Calculated properties

gaseous IrCp(PF3), name: (cyclopentadienyl)(trifluorophosphine)iridium; G0W0@ωB97X-D3(BJ)//ωB97X-D3(BJ) (remark: not checked against measurements; a ground state's spin is unsure); ionisation energy of occupied level 25, counted from the highest, degenerate levels grouped: 18.9 eV; ionisation energy of occupied level 26, counted from the highest, degenerate levels grouped: 22.1 eV; ionisation energy of occupied level 27, counted from the highest, degenerate levels grouped: 23.2 eV; ionisation energy of occupied level 28, counted from the highest, degenerate levels grouped: 27.7 eV; ionisation energy of occupied level 29, counted from the highest, degenerate levels grouped: 37.7 eV; ionisation energy of occupied level 30, counted from the highest, degenerate levels grouped: 39.2 eV
gaseous GeCl3(NiPr2), name: trichloro(diisopropylamino)germane; G0W0@ωB97X-D3(BJ)//ωB97X-D3(BJ) (remark: not checked against measurements); ionisation energy of occupied level 25, counted from the highest, degenerate levels grouped: 28.3 eV
gaseous Fe(C4H6)(CO)2, name: (butadiene)dicarbonyliron; G0W0@ωB97X-D3(BJ)//ωB97X-D3(BJ) (remark: not checked against measurements; a ground state's spin is unsure); ionisation energy of occupied level 25, counted from the highest, degenerate levels grouped: 23.0 eV; ionisation energy of occupied level 26, counted from the highest, degenerate levels grouped: 25.7 eV; ionisation energy of occupied level 27, counted from the highest, degenerate levels grouped: 34.8 eV
gaseous HfCl3(acac), name: (acetylacetonato)trichlorohafnium; G0W0@ωB97X-D3(BJ)//ωB97X-D3(BJ) (remark: not checked against measurements); ionisation energy of occupied level 25, counted from the highest, degenerate levels grouped: 24.1 eV; ionisation energy of occupied level 26, counted from the highest, degenerate levels grouped: 24.9 eV; ionisation energy of occupied level 27, counted from the highest, degenerate levels grouped: 25.7 eV; ionisation energy of occupied level 28, counted from the highest, degenerate levels grouped: 32.6 eV
gaseous Ru(acac)(CO)2, name: (acetylacetonato)dicarbonylruthenium; G0W0@ωB97X-D3(BJ)//ωB97X-D3(BJ) (remark: not checked against measurements); ionisation energy of occupied level 25, counted from the highest, degenerate levels grouped: 18.6 eV; ionisation energy of occupied level 26, counted from the highest, degenerate levels grouped: 18.9 eV; ionisation energy of occupied level 27, counted from the highest, degenerate levels grouped: 19.4 eV; ionisation energy of occupied level 28, counted from the highest, degenerate levels grouped: 22.7 eV; ionisation energy of occupied level 29, counted from the highest, degenerate levels grouped: 24.0 eV; ionisation energy of occupied level 30, counted from the highest, degenerate levels grouped: 24.7 eV
gaseous Mn(MeCp), name: (methylcyclopentadienyl)manganese; G0W0@ωB97X-D3(BJ)//ωB97X-D3(BJ) (remark: not checked against measurements); ionisation energy of occupied level 25, counted from the highest, degenerate levels grouped: 23.8 eV; ionisation energy of occupied level 26, counted from the highest, degenerate levels grouped: 26.8 eV
gaseous Fe(OAc)3, name: tris(acetato)iron; G0W0@ωB97X-D3(BJ)//ωB97X-D3(BJ) (remark: not checked against measurements); ionisation energy of occupied level 25, counted from the highest, degenerate levels grouped: 24.4 eV; ionisation energy of occupied level 26, counted from the highest, degenerate levels grouped: 30.3 eV; ionisation energy of occupied level 27, counted from the highest, degenerate levels grouped: 33.6 eV
gaseous TiCl3(hmds), name: (bis(trimethylsilyl)amido)trichlorotitanium; G0W0@ωB97X-D3(BJ)//ωB97X-D3(BJ) (remark: not checked against measurements); ionisation energy of occupied level 25, counted from the highest, degenerate levels grouped: 25.2 eV